Ca2RuSbO6 (P21/c) by r²SCAN -> size of the spin moment per ruthenium atom with spin-orbit interaction included 0.62 Bohr magnetons
Li2UTa3N6 (C2/m) by r²SCAN -> size of the spin moment per uranium atom with spin-orbit interaction included 0.38 Bohr magnetons
K3YNp2S6 (C2/m) by r2SCAN+rVV10 -> size of the spin moment per neptunium atom with spin-orbit interaction included 3.50 Bohr magnetons, net spin moment with SOC 7.74 μB per formula unit
Ta4CrMn3 (P4/mmm) by r²SCAN -> size of the spin moment per chromium atom with spin-orbit interaction included 0.99 Bohr magnetons, net spin moment with SOC 0.77 μB per formula unit
CaMn2Bi2 (P-3m1) by r2SCAN+rVV10 -> size of the spin moment per manganese atom with spin-orbit interaction included 4.31 Bohr magnetons
NiVTe2 (Cmce) by r2SCAN+rVV10 -> size of the spin moment per vanadium atom with spin-orbit interaction included 1.72 Bohr magnetons
Zr4CoAu (P4/mmm) by r²SCAN -> size of the spin moment per cobalt atom with spin-orbit interaction included 1.54 Bohr magnetons
dipotassium hexabromoosmate (K2OsBr6) (I4/mmm) by r2SCAN+rVV10 -> size of the spin moment per osmium atom with spin-orbit interaction included 1.15 Bohr magnetons
KCr5Te6Se2 (C2/m) by r2SCAN+rVV10 -> size of the spin moment per tellurium atom with spin-orbit interaction included 0.17 Bohr magnetons, net spin moment with SOC 15.14 μB per formula unit
Ra3CoNb2O9 (P-3m1) by r2SCAN+U -> size of the spin moment per cobalt atom with spin-orbit interaction included 2.67 Bohr magnetons
FeRhPt4 (P-1) by r²SCAN -> size of the spin moment per iron atom with spin-orbit interaction included 3.49 Bohr magnetons, size of the spin moment per rhodium atom with spin-orbit interaction included 0.97 Bohr magnetons, size of the spin moment per platinum atom with spin-orbit interaction included 0.41 Bohr magnetons, net spin moment with SOC 5.91 μB per formula unit
PuC10O2N2H10Cl4 (P-1) by r2SCAN+rVV10 -> size of the spin moment per plutonium atom with spin-orbit interaction included 1.48 Bohr magnetons, net spin moment with SOC 1.85 μB per formula unit